Computed values

- aqueous cleavage of the Si-H bond of Si(SiH3)(NH2)(OH)-H (a cluster model of silicon with nitrogen) by HF, 3 further explicit waters, etchant at 1 mol/L, associative path: DLPNO-CCSD(T)/CBS//B3LYP-D4 plus ωB97M-V/SMD solvation (remark: this method missed its lab check; the change with temperature is unreliable; probably overstates the barrier, as another protonated group would leave first) log10 of the Eyring rate constant per bond (s⁻¹) at 80 °C and 1 M etchant -3.6
- amorphous In-Ga-Zn-O (In:Ga:Zn = 1:1:4), O atom (bonded to 1 In and 2 Zn; 3.82 Å from the defect) at interstitial H (charge -1; as H on metal; nearest metals Zn at 1.7 Å, In at 2.0 Å, Zn at 2.4 Å, Zn at 3.1 Å and Ga at 3.3 Å): r2SCAN meta-GGA (remark: not checked against measurements; a learned potential made the glass; usually not the lowest form at this charge; without the cell's charged background, about 0.2 eV higher per unit of positive charge; with the core hole its sign may differ) O 1s binding energy shift without final-state effects, relative to the O average in the defect-free film -0.49 eV, O 1s binding energy shift in the initial-state approximation, relative to the same atom without the defect 0.06 eV
- bare Mo(110), reaction Hf(NMe2)4 → C8H23HfN4* + H* (by C-H scission; Hf(NMe2)4 = tetrakis(dimethylamido)hafnium) at a full inhibitor layer of acetylacetone (enol) (bound by Hacac → C5H7O2* + ½ H2; 3.3 per nm²), less one molecule per cell,, 1.54 nm² cell, gas at 10 Pa: transition-state theory on rev-vdW-DF2//r2SCAN+rVV10 (remark: not checked against measurements; assumes that the H is carried off; from a constrained structure, not a true saddle; with estimated vibrations) log10 of the net rate per site in s⁻¹ at 150 °C, ignoring competing reactions -7.2, log10 of the net rate per site in s⁻¹ at 250 °C, ignoring competing reactions -7.0, log10 of the net rate per site in s⁻¹ at 350 °C, ignoring competing reactions -6.8
- an isolated pair of neutral Rh and Cs atoms, lowest electronic state found, relative to the separate atoms: scalar-relativistic CCSD(T) (remark: not checked against measurements; less sure, as one determinant describes the pair poorly) pair potential V(r) at r = 0.9 Å 436.4 eV
- clean TiN (100) facet, HfCl4 adsorbed on a full inhibitor layer of butylphosphonic acid (bound by BuPO3H2 → PC4H10O3* + ½ H2; 5.6 per nm²), less one molecule per cell,, 1.78 nm² cell: transition-state theory on optB88-vdW//r2SCAN+rVV10 (remark: not checked against measurements; with estimated vibrations) Arrhenius activation energy of molecular desorption at 250 °C 0.51 eV, log10 of the rate coefficient for molecular desorption in s⁻¹ at 150 °C 10.4, log10 of the rate coefficient for molecular desorption in s⁻¹ at 250 °C 11.6, log10 of the rate coefficient for molecular desorption in s⁻¹ at 350 °C 12.3
- amorphous Al2O3 with 7.2 OH per nm², reaction Mo(CO)6 → Mo(CO)5* + CO at a full inhibitor layer of butyltrihydroxysilane (bound by Si(nBu)(OH)3 + OH* → SiC4H11O3* + H2O; 3.6 per nm²), less one molecule per cell,, 1.11 nm² cell, gas at 10 Pa: transition-state theory on optB88-vdW//r2SCAN+rVV10 (remark: not checked against measurements; one patch of a glass that a learned potential made; the slab has a lower form; with estimated vibrations) log k (base 10, k in s⁻¹) for the surface reaction from the adsorbed state at 250 °C -9.6
- an isolated pair of neutral K and Au atoms, lowest electronic state found: scalar-relativistic r2SCAN highest occupied orbital eigenvalue ε_H at 0.7 Å -3.39 eV, highest occupied orbital eigenvalue ε_H at 0.8 Å -3.76 eV, highest occupied orbital eigenvalue ε_H at 0.9 Å -3.83 eV, highest occupied orbital eigenvalue ε_H at 1 Å -3.80 eV, highest occupied orbital eigenvalue ε_H at 1.1 Å -3.68 eV, highest occupied orbital eigenvalue ε_H at 1.2 Å -3.55 eV
- single Mo adatom on Ta(110) with 0.25 ML Ga substituted into the top layer: GGA-PBEsol (remark: not checked against measurements; the added element's arrangement is assumed) adatom migration barrier for hopping in the most favourable direction 1.396 eV, adatom–surface atom exchange barrier, E_ex 1.072 eV
- Mg_Al defect in the topmost plane of the Al-terminated (110) surface of Al3Ta: r2SCAN+rVV10 on rescaled rev-vdW-DF2 geometries (remark: the same calculation in rev-vdW-DF2 missed its lab check on pure metals) formation energy of substitutional Mg on the Al site (referenced to the elemental solids) 0.34 eV, solute segregation energy (zero at the corresponding site 5.3 Å deep, negative where this site is more stable) -0.74 eV
- the gas-phase dissociation AlMe2(dmp)⁺ → AlMe(dmp)⁺ + CH3, dmp: 3-dimethylaminopropyl: ωB97M-V//ωB97X-D3(BJ) (remark: not checked against measurements) energy of dissociation at 0 K 0.87 eV
- 4H-SiC, silicon-site cobalt, on the 2b site with 4 C neighbours at a mean 1.89 Å: r2SCAN with HSE06 band edges (remark: such peaks were too low in GaN; this method missed its lab check on levels) vertical emission energy for radiative hole capture by the -1 state 1.44 eV
- SiH4 adsorbed on Ni/Si-terminated NiSi(111) precovered with 0.6 iPr-dad per nm², 1.54 nm² cell, iPr-dad: 1,4-diisopropyl-1,4-diazabutadiene: RPBE//rev-vdW-DF2 (remark: the same calculation in rev-vdW-DF2 missed its lab check on clean surfaces) E_ad (negative = bound) 0.13 eV